Calculated properties

α-cristobalite SiO2(101) with 4.9 single silanols per nm², band of the torsion of OH bonded to Ge (mixed with the torsion of OH bonded to Si; the lower in wavenumber of 2 such; one mode per cell) at the reacting site after the step Ge-O-H* + Hf(NMe2)4 → Ge-O-Hf(NMe2)3* + HNMe2 (earlier: GeCl4 binds at O-H and loses Cl as HCl, then H2O replaces the grafted group's Cl with OH, releasing HCl (three times)), 1.6 nm² cell by r2SCAN+rVV10 (remark: such values missed their lab check in r2SCAN+rVV10; the product may have lower forms; less sure, as it couples to atoms that were held) → harmonic wavenumber 544 cm-1, harmonic wavenumber with D in place of H 403 cm-1